Computed values

crystal & system & functional & remark & result \\
\hline
gas-phase dissociative ionization e⁻ + MeNHNH2 → NH2NHCH2 + H⁺ + 2 e⁻ & parent molecule: methylhydrazine & PBE0-D3(BJ)//ωB97X-D3(BJ) & - & thermochemical threshold E_th(0 K) 17.39 eV \\
dissociative electron attachment to gas-phase RuOBr2 yielding RuOBr⁻ + Br & - & ωB97M-V//ωB97X-D3(BJ) & not checked against measurements; a ground state's spin is unsure & thermochemical threshold E_th(0 K) 0.29 eV \\
an N dangling bond (backed by two Ga and one Al) with added H near the interface of SiO2 on the polar faces of Al0.25Ga0.75N & 1.1 Å into the Al0.25Ga0.75N from interface 2, the N face, (000-1), of Al0.25Ga0.75N against SiO2 & DFT (r2SCAN) & one site in one model; a lower structure may be missing; not checked against measurements & H binding energy at fixed charge state q = 0 (free-atom reference, positive = bound) 4.90 eV; E_bind(H) (relative to the isolated atom, ε_F at the VBM of Al0.25Ga0.75N, positive if exothermic) 4.90 eV; E_bind(H) (isolated-atom reference, exothermic positive, E_F at midgap of Al0.25Ga0.75N) 4.69 eV; BE w.r.t. free H atom (positive = bound, E_F at Al0.25Ga0.75N CB edge) 3.24 eV \\
hafnium dioxide & knocked-on oxygen atom, monoclinic baddeleyite structure, axes a < b < c, β = 99°, bonded to 3 Hf, 192-atom cell at 0 K, kicked about 3° off the line of one of its bonds, towards that neighbour, 3° from pointing at a bonded neighbour, 68° from the c axis, on a line that passes 0.1 Å from the Hf atom 2.0 Å ahead, one trajectory after a recoil of 35.7 eV & r²SCAN molecular dynamics & the pseudopotentials are a few % off in the closest collision & kinetic energy of the primary knock-on atom at 311.65 fs 0.25 eV; kinetic energy of the primary knock-on atom at 469.15 fs 0.04 eV; kinetic energy of the primary knock-on atom at 701.64 fs 0.10 eV \\